First-principles data

1. Ge9Si (I-4m2), -2.4% biaxial strain in the (001) plane: PET-OMat-S (machine-learned potential) energy relative to the unstrained cell 9.986 meV/atom, mean in-plane stress, positive in tension -2.946 GPa
2. anti-Ruddlesden-Popper Ca4Sb2O (I4/mmm), -3% biaxial strain in the (001) plane, other dimensions held: PET-OMat-S (machine-learned potential) energy relative to the unstrained cell 19.55 meV/atom, mean in-plane stress, positive in tension -4.361 GPa